First-principles data

Crystal & Symmetry & Theory & Formation energy [eV/atom] \\
\hline
Sn$_{3}$O$_{4}$ & Pbam & DFT-r2SCAN & -1.5 \\
BaMnAm$_{2}$S$_{5}$ & I4/mcm & DFT-r2SCAN & -1.9 \\
CsDyCdSe$_{3}$ & Cmcm & r²SCAN+rVV10 & -1.6 \\
Na$_{4}$Ag$_{2}$BiAs & Amm2 & DFT-r2SCAN & -0.4 \\